| formula | symmetry | functional | atomic volume [Å³/atom] |
|---|---|---|---|
| DyNiCuSi2 | I-4m2 | r²SCAN | 15.1 |